Calculated properties

Calculations on Li3RhO4 (space group C2/m) with DFT-HSE06 yield a calculated E_g (direct) of 2.13 eV.
Calculations on CsRbNaF3 (space group P21/m) with DFT-HSE06 yield a calculated E_g (direct) of 7.57 eV and a calculated fundamental gap including spin–orbit effects of 7.56 eV.
Calculations on Cs3MgF5 (space group I4/mcm) with DFT-HSE06 yield a calculated E_g (direct) of 7.06 eV and a calculated fundamental gap including spin–orbit effects of 7.05 eV.
Calculations on Cs2KNpO5 (space group Immm) with DFT-HSE06 yield a calculated E_g (direct) of 3.07 eV, a calculated fundamental gap including spin–orbit effects of 2.54 eV and a calculated minimum vertical band gap in the presence of SOC of 2.68 eV.
Calculations on LiAcOBr2 (space group P4/nmm) with DFT-r2SCAN yield a calculated E_g (direct) of 4.65 eV and a calculated fundamental gap including spin–orbit effects of 4.49 eV.
With DFT-HSE06, we obtain for RaLaCuS3 (space group Cmcm) a calculated E_g (direct) of 2.58 eV, a calculated fundamental gap including spin–orbit effects of 2.32 eV and a calculated minimum vertical band gap in the presence of SOC of 2.58 eV.
With DFT-HSE06, we obtain for RbPt(SO4)2 (space group P-1) a calculated E_g (direct) of 1.81 eV.
With DFT-HSE06, we obtain for Na3BP2O8 (space group C2/c) a calculated E_g (direct) of 7.19 eV and a calculated fundamental gap including spin–orbit effects of 7.19 eV.
Calculations on TlF3 (space group Im-3) with DFT-r2SCAN yield a calculated E_g (direct) of 2.22 eV and a calculated fundamental gap including spin–orbit effects of 2.16 eV.
Calculations on Rb2MnNp3S8 (space group R3m) with DFT-HSE06 yield a calculated E_g (direct) of 2.13 eV.
With DFT-HSE06, we obtain for C10H8N2O2S2Sn (space group P-1) a calculated E_g (direct) of 3.45 eV, a calculated fundamental gap including spin–orbit effects of 3.33 eV and a calculated minimum vertical band gap in the presence of SOC of 3.45 eV.
Calculations on Gd2SiAt2 (space group P-3m1) with DFT-HSE06 yield a calculated E_g (direct) of 0.40 eV.